Hf1 N2 Ti2 Zr1(100) surface in #65, thickness t = 10.4 Å by r²SCAN => DOS within ~0.2 eV of EF 0.570 states/eV per atom
Ta5NbN6 in P-62m, (10-10) surface, 9.0 Å film by r²SCAN => DOS within ~0.2 eV of EF 0.351 states/eV per atom
LuAl3 in P63/mmc, (0001) surface, 4.6 Å film by r²SCAN (remark: doubtful) => DOS within ~0.2 eV of EF 0.427 states/eV per atom
delta-AuSn(10-10) surface, thickness t = 7.5 Å by PBE+D3(BJ) => DOS within ~0.2 eV of EF 0.583 states/eV per atom
Nb1 Si4 W1(010) surface in #11, thickness t = 9.1 Å by GGA-PBE => DOS within ~0.2 eV of EF 0.560 states/eV per atom
C1 Hf1 N1 Nb1(11-20) surface in #160, thickness t = 6.4 Å by GGA-PBE => DOS within ~0.2 eV of EF 0.470 states/eV per atom
Cu3Au-type Au3Li(111) surface, thickness t = 9.2 Å by DFT-LDA (remark: doubtful) => DOS within ~0.2 eV of EF 0.263 states/eV per atom
Fe1 Ni1, slab model of the (101) surface, thickness of about 8 Å, with substitution of the outermost Fe by Mn by GGA-PBE => DOS within ~0.2 eV of EF 0.886 states/eV per atom, spin polarization P close to the Fermi level -45.58 %, maximum local spin moment 3.530 μB
fluorite-type AuGa2(110) surface, thickness t = 8.8 Å by GGA-PBE (remark: doubtful) => DOS within ~0.2 eV of EF 0.365 states/eV per atom
chromium monosilicide (CrSi) in #198, (001) surface plane, thickness t = 6.8 Å by DFT-LDA (remark: doubtful) => DOS within ~0.2 eV of EF 0.898 states/eV per atom
Ge1 Ni2 Si1(010) surface in #26, thickness t = 11.3 Å by GGA-PBEsol => DOS within ~0.2 eV of EF 0.483 states/eV per atom
NiSi2 in Fm-3m, (111) surface, 18.7 Å film by GGA-PBEsol => DOS within ~0.2 eV of EF 0.309 states/eV per atom
Mn3 Sn1(0001) surface in #194, thickness t = 4.3 Å by GGA-PBE (remark: doubtful) => DOS within ~0.2 eV of EF 1.137 states/eV per atom
Ag1 Al3(111) surface in #221, thickness t = 4.7 Å by revPBE => DOS within ~0.2 eV of EF 0.646 states/eV per atom
Br2 Co1 Cr1 S2 in #25 by rev-vdW-DF2 (remark: doubtful) => DOS within ~0.2 eV of EF 0.204 states/eV per atom, spin polarization P close to the Fermi level 36.02 %
Ni1 Pt1 Si2 in #31 by GGA-PBE => DOS within ~0.2 eV of EF 0.276 states/eV per atom
beta-LiPb in Pm-3m, (110) surface, 7.6 Å film by GGA-PBEsol (remark: doubtful) => DOS within ~0.2 eV of EF 0.365 states/eV per atom
Ag2 Ni1 Sn1(100) surface in #129, thickness t = 8.4 Å by WC => DOS within ~0.2 eV of EF 0.453 states/eV per atom
PdNi in C2/m, (001) surface, 17.3 Å film by GGA-PBEsol => DOS within ~0.2 eV of EF 1.526 states/eV per atom, spin polarization P close to the Fermi level -75.73 %, maximum local spin moment 0.853 μB
Pt2 Sc1 Ta1(010) surface in #38, thickness t = 4.4 Å by GGA-PBEsol => DOS within ~0.2 eV of EF 0.910 states/eV per atom
C1 Ge1 Si2(11-20) surface in #160, thickness t = 5.3 Å by PBE+D3(BJ) => DOS within ~0.2 eV of EF 0.514 states/eV per atom
CeNi2Ge2 in I4/mmm, (100) surface, 4.1 Å film by GGA-PBEsol => DOS within ~0.2 eV of EF 1.888 states/eV per atom, spin polarization P close to the Fermi level 47.61 %, maximum local spin moment 0.530 μB
titanium monoboride (TiB) in #62, (010) surface plane, thickness t = 6.1 Å by r²SCAN => DOS within ~0.2 eV of EF 0.585 states/eV per atom
As1 Ga2 N1 in #156 by GGA-PBE => DOS within ~0.2 eV of EF 0.145 states/eV per atom